DFT results

compound & space group & functional & unscreened Drude plasma frequency ħω_p [eV] & smallest eigenvalue of the unscreened plasma frequency tensor [eV] & −ε′/ε″ (633 nm) & opaque-surface solar absorptance α_sol [%] & visible transmittance T_vis at a film thickness of 10 nm [%] & width of the hyperbolic region [eV] \\
\hline
ordered Pd3Ga0.75Al0.25 & P4/mmm & r2SCAN & 4.67 & 4.33 & 0.06 & 38 & 14 & 0.00 \\